Computed values

amorphous gallium-zinc oxide (2:1 Ga:Zn), Ga atom (bonded to 4 O; 3.65 Å from the defect) at an O vacancy with one H 2.5 Å away (charge -1; as H on metal; the missing O was bonded to 2 Ga and 2 Zn; the metals nearest to the vacant site are Zn at 1.6 Å, Ga at 2.1 Å, Ga at 2.2 Å, Zn at 2.4 Å and Ga at 3.6 Å) by LAK on r2SCAN geometries (remark: such values missed their lab check; a learned potential made the glass; metals trap two of the electrons) => ⁷¹Ga NMR quadrupolar coupling parameter C_Q -11.0 MHz